Formula, Space group, Functional, Colour CIELAB (L*), Colour CIELAB (a*), Colour CIELAB (b*), Colour CIELAB (C*)
Ba2Nb5O9, P4/mmm, r2SCAN, 64, -1, 14, 14
NiAs-type vanadium phosphide, P6_3/mmc, r2SCAN, 75, 3, 3, 4
Ba2IrAu, P21/m, r2SCAN, 70, 0.00, -2, 2
Y3ZnAl3Si2, P-62m, r2SCAN, 80, 0.00, -1, 1
Cu3RuS4, I-42m, r2SCAN, 83, -1, 11, 11
Sc3Ir4Al8, Fm-3m, r2SCAN, 71, -1, 0.00, 1
Sr2Ir3AgSb4, P-4m2, r2SCAN, 70, 4, 8, 9
ScPd2Ga2, Pmmn, r2SCAN, 77, 0.00, 9, 9
NbRh4Ga3, Pmma, r2SCAN, 74, 1, 0.00, 1
TiNb2, I4/mmm, r2SCAN, 79, 3, 1, 4
AcNiZn2, Cmcm, r2SCAN, 80, 2, -2, 3
Pd6CuAg2, Fmmm, r2SCAN, 84, 0.00, 6, 6
Sr2Ga3Al5, P-4m2, r2SCAN, 82, 1, -4, 4
Y3Ni2Ga9, Immm, r2SCAN, 79, 0.00, 2, 2
LaPt2Ga, P63/mmc, r2SCAN, 72, 5, 0.00, 5
MgPtSn2, Cmcm, r2SCAN, 82, 1, -1, 2
BaCd, Pm-3m, r2SCAN, 81, -8, -2, 8
Hf2ZrN2, R-3m, r2SCAN, 78, 2, 6, 6
Ir2Ga, Cmc21, r2SCAN, 82, 1, 3, 3
Sc3CuAg2, P4/mmm, r2SCAN, 67, 10, 2, 11
Co3InGe2, P6/mmm, r2SCAN, 75, 0.00, 5, 5
Ca3Y3Pt4, Amm2, r2SCAN, 75, 2, 5, 6
ZrZn, Pnma, r2SCAN, 78, 2, -1, 2
Ca3Mg7Pd4, C2/m, r2SCAN, 91, -2, 9, 9